We ran PBEsol on a (001)-oriented fcc platinum surface (film thickness 15.7 Å) and found that its work function is 5.79 eV. In experiments on Pt (fcc, Fm-3m), the work function is 5.65 eV (298 K).
When neutral aluminum on the antimony site (Al_{Sb}) in AlIn3N3Sb (space group Pmm2, #25) (32-atom cell, chemical potentials of the pure elements) is calculated with PBEsol, the formation energy is 0.17 eV.